compound, space group, case, method, result
Fe4RhCo3, P4/mmm, "neutral Rh monovacancy, supercell of 32 atoms", r2SCAN meta-GGA, DOS near E_F (about ±0.4 eV) 0.401 states/eV per atom; spin polarization near the Fermi level -31.78 %; net spin magnetic moment per cell 72.89 μB; largest local magnetic moment (spin contribution) 3.154 μB
B2 RuAl, Pm-3m, -, revTPSS, DOS near E_F (about ±0.4 eV) 0.728 states/eV per atom